Computed values

With r2SCAN, we obtain for molybdenum cobalt nickel silicide (Mo2CoNi2Si4) (space group #44) a density of 6.406 g/cm³, a mean nearest-neighbour distance of 2.319 Å, a lattice constant a of 3.662 Å, a lattice constant b of 5.583 Å, a c lattice constant of 12.19 Å and an average distance from Mo to its 9 nearest neighbors of 2.583 Å. With HSE06, we obtain for RbKCuAuCl2Br4 (space group #119) a density of 4.118 g/cm³, a mean nearest-neighbour distance of 2.639 Å, an average distance from Rb to its 12 nearest neighbors of 3.828 Å and an average distance from K to its 12 nearest neighbors of 3.828 Å. Calculations on BaSr3Ni2O8 (space group Amm2) with PBEsol yield a density of 5.914 g/cm³, a mean nearest-neighbour distance of 2.088 Å, a lattice constant a of 5.406 Å, a lattice constant b of 5.405 Å, a c lattice constant of 12.41 Å and an average distance from Ba to its 9 nearest neighbors of 2.672 Å. With r2SCAN, we obtain for magnesium cadmium copper silicide (MgCdCu3Si) (space group #186) a density of 6.914 g/cm³, a mean nearest-neighbour distance of 2.565 Å, a lattice constant a of 5.022 Å, a c lattice constant of 7.817 Å, an average distance from Mg to its 16 nearest neighbors of 2.930 Å and an average distance from Cd to its 16 nearest neighbors of 2.931 Å. With r2SCAN, we obtain for B3AlNAs3 (space group #38) a density of 4.678 g/cm³, a mean nearest-neighbour distance of 1.873 Å, a lattice constant a of 3.328 Å, a lattice constant b of 6.669 Å, a c lattice constant of 9.538 Å and an average distance from As to its 3 nearest neighbors of 2.068 Å. Calculations on Ag2GeS3 (space group Cc) with r2SCAN yield a density of 4.801 g/cm³, a mean nearest-neighbour distance of 2.308 Å, a lattice constant a of 6.730 Å, a lattice constant b of 12.36 Å, a c lattice constant of 6.636 Å and a ∠(a, c) of the conventional cell of 105.5 °. Experiment gives Ag2GeS3 (orthorhombic, Cmc21) a density of 4.828 g/cm³ (calculated from lattice parameters, X-ray). With PBEsol, we obtain for the Fe-Co-Ni compound Fe14CoNi (space group #139) a density of 8.499 g/cm³, a mean nearest-neighbour distance of 2.420 Å, a lattice constant a of 5.598 Å, a c lattice constant of 11.22 Å, an average distance from Co to its 8 nearest neighbors of 2.415 Å and an average distance from Ni to its 8 nearest neighbors of 2.439 Å. Calculations on ordered Cs0.5Rb0.5BrF (space group #63) with HSE06 yield a density of 3.860 g/cm³, a mean nearest-neighbour distance of 2.571 Å, a lattice constant a of 5.979 Å, a lattice constant b of 19.99 Å, a c lattice constant of 5.992 Å and an average distance from Rb to its 5 nearest neighbors of 2.949 Å. Calculations on molybdenum tungsten nickel phosphide (MoW2Ni3P3) (space group #38) with r2SCAN yield a density of 11.13 g/cm³, a mean nearest-neighbour distance of 2.287 Å, a lattice constant a of 3.755 Å, a lattice constant b of 10.07 Å, a c lattice constant of 5.779 Å and an average distance from W to its 15 nearest neighbors of 2.759 Å. With PBEsol, we obtain for ordered ScHf0.5Zr0.5IrCo (space group #115) a density of 11.24 g/cm³, a mean nearest-neighbour distance of 2.741 Å, an average distance from Hf to its 8 nearest neighbors of 2.737 Å and an average distance from Zr to its 8 nearest neighbors of 2.753 Å. With HSE06, we obtain for Zr2NbVO8F2 (space group Cm) a density of 4.145 g/cm³, a mean nearest-neighbour distance of 1.842 Å, a lattice constant a of 9.169 Å, a lattice constant b of 6.825 Å, a c lattice constant of 6.679 Å and a ∠(a, c) of the conventional cell of 109.3 °. Calculations on ordered Rb2In0.5Ga2.5 (space group #44) with HSE06 yield a density of 4.246 g/cm³, a mean nearest-neighbour distance of 2.990 Å, a lattice constant a of 6.277 Å, a lattice constant b of 15.59 Å, a c lattice constant of 6.436 Å and an average distance from Ga to its 4 nearest neighbors of 2.715 Å. With PBEsol, we obtain for ordered Ag2Al0.25Ga0.75 (space group #8) a density of 9.327 g/cm³, a mean nearest-neighbour distance of 2.809 Å, a lattice constant a of 8.175 Å, a lattice constant b of 7.897 Å, a c lattice constant of 6.394 Å and a ∠(a, c) of the conventional cell of 108.5 °. With HSE06, we obtain for SrCaAuAsO6 (space group #8) a density of 6.485 g/cm³, a mean nearest-neighbour distance of 1.957 Å, a lattice constant a of 10.49 Å, a lattice constant b of 5.236 Å, a c lattice constant of 4.998 Å and a ∠(a, c) of the conventional cell of 112.4 °. Calculations on the Mo-Ru-Ir-Co compound MoRuIr6Co4 (space group #2) with PBEsol yield a density of 16.97 g/cm³, a mean nearest-neighbour distance of 2.585 Å, a lattice constant a of 4.524 Å, a lattice constant b of 5.328 Å, a c lattice constant of 6.972 Å and an average distance from Ru to its 12 nearest neighbors of 2.607 Å. Calculations on Sr2Ni4Mg3Zn3 (space group Cmmm) with r2SCAN yield a density of 5.178 g/cm³, a mean nearest-neighbour distance of 2.658 Å, a lattice constant a of 5.673 Å, a lattice constant b of 9.662 Å, a c lattice constant of 7.946 Å and an average distance from Zn to its 8 nearest neighbors of 2.682 Å. With HSE06, we obtain for potassium rubidium manganese fluoride (KRbMnF5) (space group #47) a density of 3.052 g/cm³, a mean nearest-neighbour distance of 2.168 Å, a lattice constant b of 5.856 Å, a c lattice constant of 6.147 Å, an average distance from Rb to its 10 nearest neighbors of 3.034 Å and an average distance from K to its 10 nearest neighbors of 2.933 Å. With r²SCAN+rVV10, we obtain for manganese platinum sulfide (MnPtS4) (space group #10) a density of 5.561 g/cm³, a mean nearest-neighbour distance of 2.359 Å, a lattice constant a of 5.477 Å, a lattice constant b of 3.462 Å, a c lattice constant of 5.956 Å and a ∠(a, c) of the conventional cell of 90.28 °. Calculations on ordered MgAl0.5Ga1.5O4 (space group #166) with r2SCAN yield a density of 4.821 g/cm³, a mean nearest-neighbour distance of 1.949 Å, a lattice constant a of 5.875 Å, a c lattice constant of 14.27 Å, an average distance from Al to its 6 nearest neighbors of 1.934 Å and an average distance from Ga to its 6 nearest neighbors of 1.995 Å. With r2SCAN, we obtain for the La-Al-Ga compound La3AlGa3 (space group #44) a density of 5.806 g/cm³, a mean nearest-neighbour distance of 2.850 Å, a lattice constant a of 4.272 Å, a lattice constant b of 4.555 Å, a c lattice constant of 19.19 Å and an average distance from Ga to its 2 nearest neighbors of 2.555 Å. With PBEsol, we obtain for the Fe-Co-Pd-Pt compound FeCo4Pd2Pt3 (space group #25) a density of 14.00 g/cm³, a mean nearest-neighbour distance of 2.616 Å, a lattice constant a of 2.650 Å, a lattice constant b of 3.676 Å, a c lattice constant of 13.27 Å and an average distance from Pt to its 12 nearest neighbors of 2.631 Å. With r2SCAN, we obtain for ordered Sc4SnSe1.5S1.5 (space group #12) a density of 4.672 g/cm³, a mean nearest-neighbour distance of 2.703 Å, a lattice constant a of 10.96 Å, a lattice constant b of 11.00 Å, a c lattice constant of 7.691 Å and a ∠(a, c) of the conventional cell of 134.5 °. With r2SCAN, we obtain for Cs4Pb4I3Cl9 (space group Pm) a density of 4.574 g/cm³, a mean nearest-neighbour distance of 3.030 Å, a lattice constant a of 9.564 Å, a lattice constant b of 4.549 Å, a c lattice constant of 17.20 Å and a ∠(a, c) of the conventional cell of 91.71 °. Calculations on cadmium beryllium telluride (CdBe3Te4) (space group #121) with r2SCAN yield a density of 5.298 g/cm³, a mean nearest-neighbour distance of 2.506 Å, a lattice constant a of 5.906 Å, a c lattice constant of 11.68 Å and an average distance from Be to its 4 nearest neighbors of 2.481 Å.